Computed values

At the LDA level, wz-Al0.75Sc0.25N with Zr and compensating vacancies on 6.25% and 2.08% of the cation lattice sites, respectively (film orientation (0001), biaxial strain +1%, one Al32Sc12Zr3N48 SQS, switching path: uniform, via layered hexagonal) (remark: not checked against measurements) shows a polarization reversal barrier of 106.3 meV per formula unit, an end-point energy difference of the switching path (final minus initial) at fixed dopant arrangement of 9.0 meV per formula unit and a half of the polarisation reversal 2P_s along the c-axis of 91.0 μC/cm2.
At the PBEsol on rescaled r2SCAN geometries level, cleavage fracture on a (100) plane decorated with Cr_Mo substitutional defects in Mo (Im-3m) (2.52 Cr atoms/nm² (1 per 4 primitive surface cells), charge-neutral supercell, cleaved between atomic layers 1.58 Å apart) (remark: not checked against measurements; may be of another magnetic state) shows an ideal work of separation to form two relaxed surfaces of 6.97 J m⁻².
According to RPBE, Co_5 on NH-terminated TiN(111), NH filling every site of the next N layer (not reacted with the substrate) (remark: the same calculation in r2SCAN+rVV10 missed its lab check; rests on an intact structure that is metastable against reacting with the surface; an idealized termination; the flat form isn't level) has a heaped or upright form energy, taken relative to the flat-lying form of -0.96 eV.
At the LAK on r2SCAN geometries level, an In atom (with a share of the trapped electrons; neighbours O at 2.17, 2.21, 2.25 and 2.44 Å; nearest metal Ga at 3.18 Å; 4.09 Å from the defect) at interstitial H (charge -1; as a hydroxyl; nearest metals Ga at 2.2 Å, Zn at 2.3 Å, In at 2.4 Å, In at 3.0 Å and In at 3.0 Å) in amorphous oxide with a metal composition of In:Ga:Zn = 2:1:1 (remark: such values missed their lab check, which had only other elements; a learned potential made the glass; it may ionize in a larger cell; metals trap two of the electrons, and in HSE06 such forms are almost never as stable as charge +1) shows a ¹¹⁵In quadrupole coupling C_Q (eQV_zz/h) of -140 MHz and an EFG asymmetry parameter η of 0.36.
At the transition-state theory on HSE06-D3(BJ)//r2SCAN+rVV10 level, the reaction Si2H6(g) → SiH3* + SiH3* (dissociative adsorption) at two atoms of one trimer (bare As and bare As) on clean InAs (111)B substrate with the (2×2) surface structure (1.92 nm² slab cell) (remark: r2SCAN+rVV10 missed its lab check on barriers) shows a log rate (base 10, s⁻¹ per free site) with the gas at 1 Torr as the initial state, at 400 °C of -8.0, a log rate (base 10, s⁻¹ per free site) with the gas at 1 Torr as the initial state, at 550 °C of -6.1, a log rate (base 10, s⁻¹ per free site) with the gas at 1 Torr as the initial state, at 700 °C of -4.7, a log10 of the rate coefficient in s⁻¹ for crossing the barrier out of the adsorbed state at 400 °C of -2.4, a log10 of the rate coefficient in s⁻¹ for crossing the barrier out of the adsorbed state at 550 °C of 0.3 and a log10 of the rate coefficient in s⁻¹ for crossing the barrier out of the adsorbed state at 700 °C of 2.2.
According to r2SCAN+rVV10, the reaction Hf-O + H2 → Hf-H + H-O of one molecule with one Hf-O bond in amorphous HfAl2O5 (at one 2.11 Å bond picked as typical, with the attacked Hf bonded to 7 O, and the leaving O to 2 Al and 1 Hf at angles of 100° and 101° to the bond) (remark: barely checked against measurements; a learned potential made the glass; other bonds change too; probably about 0.2 eV too low, to judge by coupled cluster on molecules; the search is unsure in glasses with a metal; the attacked bond doesn't fully break) has a reaction barrier measured from the free molecule and the empty glass of 2.55 eV and an Ea (from the molecule's lowest state next to the bond) of 1.64 eV.
At the r2SCAN level, ZnS (P63mc) (wurtzite-type, sheared along [1-100] on (0001) with the remaining stresses relaxed to zero) shows a true shear stress at a shear strain of 35% of 5.00 GPa.
At the r2SCAN level, Mn on Si's site at the Lomer edge dislocation in Si (Fd-3m) (Burgers vector 1/2⟨110⟩, line along ⟨110⟩, glide plane (001), core structure: 5/7 ring, one defect per 15.4 Å of line) (remark: the crystal between the cell's cores is strongly sheared) shows a dNN(Mn) at the dislocation core, q = -1 of 2.53 Å, a Löwdin charge on Mn at the dislocation core in charge state -1 of 0.98 e, a Hirshfeld magnetic moment of Mn at the dislocation core in charge state -1 of 4.15 Bohr magnetons, a separation between the most favourable binding site and the centre of the dislocation core in charge state -1 of 2.9 Å and a percentage excess in Voronoi volume, in the pristine core, at its preferred site in charge state -1 of 20.7 %.
At the HSE06 level, a Zn substitutional on B in cubic BN (charge +1, spin 1, about C3v symmetry, nucleus: Zn with 4 N at 1.79 to 1.83 Å, part of the defect, 1.83 Å from the atom with the most spin) shows an eQV_zz/h (⁶⁷Zn) of -46.0 MHz, an EFG asymmetry parameter η of 0.00, a Voronoi spin population of the atom of 0.141 electrons, a s-orbital spin population in the atom's PAW sphere of -0.019 electrons, an integrated p spin density inside the atomic PAW sphere of 0.094 electrons and a d-projected spin magnetization within the atom's PAW sphere of 0.109 electrons.
According to r2SCAN, the C-O pair (interstitial C and interstitial O) in Co (Fm-3m) (108-site supercell, 3.70 Å apart, sharing 1 host neighbour, C beside 6 Co, O beside 6 Co) has a local magnetic moment on C of 0.13 Bohr magnetons and a local magnetic moment on O of 0.18 Bohr magnetons.
According to r2SCAN+rVV10//rev-vdW-DF2, the reaction Si2H6* + Cl* → SiH3SiH2* + HCl* on Si-terminated tetragonal WSi2(112) precovered with 8.0 Cl per nm² (1.24 nm² cell) (remark: the same calculation in rev-vdW-DF2 missed its lab check on clean surfaces' barriers; the layer has a lower arrangement that the search missed; the barrier may be too high, as the path starts above the reactants' lowest state; the surface itself rearranges; the layer rearranges into a higher form than its reference, and a lower one may exist; may include a further rebuilding of the surface) has a change in transition-state energy from the clean surface, with both energies relative to the gas of 1.80 eV.
At the B3LYP-D4/C-PCM level, the third intermediate in the aqueous cleavage of the Si-O bond of SiH(OSiH3)2-OSiH3 (a cluster model of hydrogen silsesquioxane) by HF2⁻ (3 further explicit waters, etchant at 1 mol/L, associative path; at this point: adduct) shows a r(Si–O_leaving) of 1.949 Å, a new-bond length d(Si–F) of 1.700 Å and an angle between the newly bound group and the leaving group at the reaction center of 176 °.
At the HSE06 level, a defect pair of a Si substitutional on Hf and a Mg substitutional on Hf in polar orthorhombic HfO2 (Pca21) (charge -1, spin 1/2, about C1 symmetry, nucleus: O with 1 Si at 1.75 Å and 1 Hf at 2.44 Å, with the most spin) (remark: this charge is never the stable one; the electron may be partly the host's own) shows a ¹⁷O A_iso of -50.3 MHz, an anisotropic ¹⁷O hyperfine coupling constant b (A∥ = a + 2b) of -116 MHz, a nuclear quadrupole coupling constant of ¹⁷O of -11.3 MHz, an EFG asymmetry parameter η of 0.85, a Voronoi spin population of the atom of 0.737 electrons and a s-orbital spin population in the atom's PAW sphere of 0.012 electrons.
At the PBEsol (partly with r2SCAN force constants) + T-matrix and Boltzmann transport level, Fe on In's site in ZnInGaO4 (R3m) (ordered model, charge +1, 4 unpaired electrons, no free-carrier scattering, 1e20 defects/cm³, averaged over directions) (remark: the same calculation in r2SCAN missed its lab check on dopants that give free carriers; the defect's scattering is probably a little low; leaves out scattering by the defect's spin or reorientation; the change in the bonds probably reaches beyond the atoms calculated; the real, disordered material conducts heat much less well) shows a phononic thermal conductivity kph at 200 K of 26.6 W/m-K, a phononic thermal conductivity kph at 400 K of 12.8 W/m-K and a phononic thermal conductivity kph at 600 K of 8.63 W/m-K.
At the PBEsol on r2SCAN geometries level, Y diffusing by the vacancy mechanism in RuSi (Pm-3m) (at a Ru lattice site with a paired Ru vacancy, rich limits bounded by the pure elements or by spontaneously forming vacancies, no competing compounds included) (remark: the same calculation in r2SCAN missed its lab check; may not be converged with the cell's size; an upper bound; diffusion in real samples may be far faster) shows a Ru-rich activation energy for diffusion via equilibrium vacancies of 4.37 eV and a Si-rich activation energy for diffusion via equilibrium vacancies of 3.44 eV.
At the B3LYP-D4/C-PCM level, the second transition state in the aqueous cleavage of the Si-C bond of Si(OH)2-CH2 in the ring Si(OH)2CH2(SiH2CH2)2 (a cluster model of SiC or SiCO) by HF2⁻ (3 further explicit waters, etchant at 1 mol/L, associative path; at this point: Si-C breaks and 3 H transfers) shows a r(Si–C_leaving) of 2.811 Å and a magnitude of the imaginary vibrational frequency of 290 cm⁻¹.
According to r2SCAN+rVV10, a ZrSSe monolayer (S-Zr-Se from the bottom) on PtSe2, the upper layer displaced by 1/6 of the long diagonal of the cell relative to AbC CbA stacking (in-plane positions lettered from the bottom up, anions as capitals, layers strained to match, AbC AcB corresponds to 1/3) (remark: not checked against measurements) has a total energy minus that of the AbC AcB-stacked structure of 36.38 meV per unit cell, a vdW gap d_vdW (atomic plane to atomic plane) of 3.413 Å and a change in electrostatic potential from the bottom vacuum to the top vacuum of -132.2 mV.
According to r2SCAN, a defect pair of F at an interstitial site and a Si-on-C antisite defect in 4H-SiC (at the h site of C, total magnetic moment 0 μ_B for q = +1 and 1 μ_B for q = 0, metastable configuration for q = +1) (remark: one charge is never the lowest (negative U); one vibration describes it poorly; from an extrapolated curve; such values missed their lab check) has a SHR in charge state 0, from the geometry of charge state +1 of 48.
At the r2SCAN+rVV10 level, the band of the Si-O stretch of OH bonded to Hf and Si (mixed with the motion of the slab's own bonds; one mode per cell) at the reacting site after the step B-O-H* + HfCl4 → B-O-HfCl3* + HCl (earlier: BCl3 binds at O-H and loses Cl as HCl, then H2O replaces the grafted group's Cl with OH, releasing HCl (twice)) on alpha-cristobalite SiO2 (101) surface carrying 4.9 × 10¹⁴ single silanols/cm² (lateral cell size 1.6 nm²) (remark: the product may have lower forms) shows an average bond length for the stretching mode of 1.657 Å, an axial component of the bond's Cartesian interatomic force constant of 21.1 eV/Å² and a relative contribution of the named vibration to the band of 59 %.
At the B3LYP-D4/C-PCM level, the second transition state in the aqueous cleavage of the Ge-Ge bond of GeH3-GeH3 (a cluster model of germanium) by water (helped by NH3) (3 further explicit waters, etchant at 1 mol/L, direct path with no adduct; at this point: H transfer) shows a Ge–Ge distance to the leaving group of 4.215 Å and a magnitude of the imaginary vibrational frequency of 1342 cm⁻¹.
According to RPBE//rev-vdW-DF2, the reaction Cu(acac)2* → Cu(acac)* + acac* on Al/Cu-terminated θ-CuAl2(101) (acac: acetylacetonate) (remark: it probably has a faster way to split; no saddle was found on the path; further bonds break past the saddle) has a ΔE_max of the proposed path vs. adsorbed reactant of 0.00 eV and an apparent barrier along the proposed path, referenced to the gas-phase reactant of -2.16 eV.
At the HSE06 level, a defect pair of a Zn substitutional on Al and an Y substitutional on Al in wurtzite AlN (P63mc) (energetically preferred configuration in each charge state) (remark: not checked against measurements) shows a P_min (q = +1, EF at VBM), lowest principal value of the elastic dipole tensor Pij (P > 0 for expansion) of 17.9 eV, an elastic dipole tensor, middle principal component, q = +1, EF at VBM, positive if the defect expands the lattice of 22.0 eV and a largest principal elastic dipole component, q = +1, Fermi level referenced to and set at the VBM (positive sign for lattice dilation) of 24.2 eV.
According to PBE0-D3(BJ) on r2SCAN+rVV10 geometries, the reaction Hf-N + HCl → Hf-Cl + H-N of one molecule with one Hf-N bond in a-Hf2Si2O5N2 (at one 2.17 Å bond picked as typical, with the attacked Hf bonded to 3 N and 5 O, and the leaving N to 1 Si and 3 Hf at angles of 90°, 109° and 125° to the bond) (remark: a learned potential made the glass; the molecule falls apart with no barrier; the attacked bond doesn't fully break) has a computed Γ-point band gap of the product supercell of 5.04 eV.
At the HSE06 level, a Ce substitutional on Si in ordered Ge0.25Si0.75 (P-4m2) (ordered alloy, host site 2g (neighbors: 2 × Si, 2 × Ge, ⟨d⟩ = 2.38 Å)) (remark: a charge may not be stable; this method missed its lab check on levels) shows a 0–0 transition energy for electron capture starting from charge state +1 of 0.48 eV.
At the r2SCAN+rVV10 on r2SCAN geometries level, an added Mo atom in a-Sc2O3 (in charge state +4, mean value across supercells) (remark: not checked against measurements; a learned potential made the glass; a lower path may be missing) shows an effective migration barrier over 10 Å, measured from the lowest site of 5.61 eV.
At the r2SCAN level, a defect pair of a Zn substitutional on In and a N substitutional on O in bixbyite In2O3 (energetically preferred configuration in each charge state) (remark: its two charges lie on unlike sites or axes; not checked against measurements) shows a (3+/2+) thermodynamic transition level above the valence band edge of 0.31 eV, a pressure dependence of the (+3/+2) level above EV, d(ET − EV)/dP of -37 meV/GPa and a linear pressure coefficient of E_CBM − ε(+3/+2) of 70 meV/GPa.
According to r2SCAN on HSE06 geometries, a defect pair of a Ca substitutional on Ga and a Be substitutional on Ga in hexagonal GaN (charge -1, spin 1/2, about C1 symmetry, nucleus: Ga with 4 N at 1.91 to 1.98 Å, 1.98 Å from the atom with the most spin) (remark: the isotropic part lacks core polarization; in a test radical the isotropic part was over 25% off the all-electron value) has a ⁶⁹Ga isotropic hyperfine coupling of -86.5 MHz and a ⁶⁹Ga anisotropic hyperfine parameter b (A∥ = a + 2b) of -2.89 MHz.
At the rev-vdW-DF2 level, an ordered monolayer of the carboxylic acid C8H8O2 (R-COOH → RCOO* + H*, R = benzyl, H* on a surface anion) on clean monoclinic ZrO2(-111) (4.51 molecules/nm², 2 per cell) shows a ⟨N_bonds⟩ (molecule–surface) of 1.5 per molecule and a mean molecule–substrate oxygen–zirconium bond distance of 2.20 Å.
At the PW6B95-D3(BJ)//ωB97X-D3(BJ) level, the oxidative addition reaction MoCl4 + GeH4 → MoH(GeH3)Cl4 in the gas phase (remark: the same calculation in ωB97M-V missed its lab check on transition metals' reaction enthalpies) shows a ΔH of reaction at 298 K of 112.4 kJ/mol.
According to HSE06, a Bi substitutional on Si in Si2N2O (Cmc21) (charge -2, spin 1/2, about C1 symmetry, nucleus: O with 2 Si at 1.64 Å, 2.82 Å from the atom with the most spin) (remark: this charge is never the stable one) has a ¹⁷O HFC principal value Aii (lowest in magnitude) of -2.69 MHz, a ¹⁷O HFC principal value Aii (second largest in magnitude) of -2.85 MHz, a ¹⁷O principal hyperfine coupling constant (largest in magnitude) of -6.85 MHz and a core spin-polarisation contribution to A_iso(¹⁷O) of 0.89 MHz.
According to harmonic transition-state theory on rev-vdW-DF2, the *Ta(CH3)3Cl2 + *H → *Ta(CH3)3Cl + *HCl step over N-terminated ε-phase TaN(10-11) (remark: this method missed its lab check on barriers; a much lower path may exist; only an estimate, as no saddle converged; a reactant or product has no intact minimum) has a log10 of the forward rate constant in s⁻¹ at 200 °C, per site at unit coverages of -14.3, a log10 of the forward rate constant in s⁻¹ at 300 °C, per site at unit coverages of -9.3 and a log10 of the forward rate constant in s⁻¹ at 400 °C, per site at unit coverages of -5.8.
According to transition-state theory with Eckart tunneling on ωB97M-V//ωB97X-D3(BJ), the protonolysis reaction Si(CH3)(OH)3(g) + H2O(g) → Si(OH)4(g) + CH4(g) (remark: this method missed its lab check on rates) has a log10 of the reaction efficiency k/k_coll at 100 °C in the high-pressure limit of -27.6, a log10 of the reaction efficiency k/k_coll at 200 °C in the high-pressure limit of -23.1, a log10 of the reaction efficiency k/k_coll at 300 °C in the high-pressure limit of -20.2 and a log10 of the reaction efficiency k/k_coll at 400 °C in the high-pressure limit of -18.1.